First-principles data

At the r²SCAN level, the (111) surface of Sc6Al2O in Fm-3m (20.2 Å film) shows a mean distance to the nearest neighbour of 2.393 Å, a distance between the film's outermost nuclei of 17.94 Å and a shortest distance between two atoms of 2.182 Å. At the HSE06 level, the (100) surface of CdZn2O3 in I-4m2 (8.3 Å film) shows a mean distance to the nearest neighbour of 1.970 Å, a distance between the film's outermost nuclei of 6.767 Å and a shortest distance between two atoms of 1.862 Å. According to HSE06, the (010) surface of Cs2PdS2 in Immm (14.7 Å film) has a mean distance to the nearest neighbour of 2.771 Å, a distance between the film's outermost nuclei of 13.82 Å and a shortest distance between two atoms of 2.387 Å. At the r²SCAN level, the (110) surface of orthorhombic PtSi in Pnma (6.1 Å film) shows a mean distance to the nearest neighbour of 2.354 Å, a distance between the film's outermost nuclei of 5.371 Å and a shortest distance between two atoms of 2.326 Å.